trigonal lithium hafnium fluoride Li2HfF6 [P-31m], neutral H(i) defect, 27-atom simulation cell
functional: HSE
remark: doubtful: the cell, or its vacuum, may be too small for this result
largest atomic shift in the host crystal: 0.413 Å

monoclinic magnesium yttrium hafnium oxide MgY2HfO6 [P21/c]
functional: HSE
calculated largest energy gap near the Fermi level: 6.423 eV
calculated occupied-unoccupied gap: 6.423 eV

ZrS3 [P21/m]
functional: rev-vdW-DF2
mean atomic volume: 20.7 Å^3/atom

rhombohedral sodium lutetium selenide NaLuSe2 [R-3m]
functional: HSE
calculated lowest direct band-gap energy E_dir: 3.936 eV

hexagonal perovskite Nb4Ba5O15, Re(Nb) defect (6-fold site), 1 in every 4 substituted
functional: r²SCAN
length of lattice vector a: 5.789 Å
lattice constant c: 11.79 Å
doped-site bond distance d_avg, averaged over the 6 nearest neighbours: 1.978 Å
volumetric strain based on volume per atom: -1.028 %

YCo2Si2 [I4/mmm]
functional: r2SCAN+rVV10
DOS within ~0.4 eV of EF: 0.515 states/eV per atom

AlMg2SbO6 [R3]
functional: SevenNet-l3i5+D3(BJ) (machine-learned potential)
formation energy per atom: -2.46 eV atom⁻¹

defect antifluorite CoLi6O4, Cd(Li) defect (site 2 of 2), 1 in every 24 substituted
functional: PBEsol+U
total magnetic moment per cell: 11 μB
largest local spin magnetic moment μ_spin: 2.650 μB